When a perovskite (BaZrO₃)_8 cell with Nd occupying 2 of the Ba positions and 1 more left vacant (lowest arrangement found, stress-free, space group Pmm2, pseudocubic axes a ≤ b ≤ c) is calculated with PBEsol on r2SCAN+rVV10 geometries (remark: not checked against measurements), the average zirconium Born charge along a is 5.80 e, the average Born effective charge of Zr along the b axis is 6.00 e, the mean Born effective charge Z*_cc of Zr is 5.93 e, the average oxygen Born charge along a is -2.82 e, the average Born effective charge of O along the b axis is -2.90 e and the mean Born effective charge Z*_cc of O is -2.88 e.